First-principles data

## BSiPN4 (R3)
PET-OMat-S (machine-learned potential) results
elastic constant C44: 43.96 GPa
Poisson's ratio (Hill average): 0.301
longitudinal speed of sound in a polycrystal: 11.51 km/s
transverse speed of sound in a polycrystal: 6.143 km/s
elastic Debye temperature: 893.8 K

## yttrium ruthenium silicide YRu4Si6 (I-42m, No. 121), under uniaxial strain of -3% in the [110] direction
PBEsol results
volume: 16 Å³/atom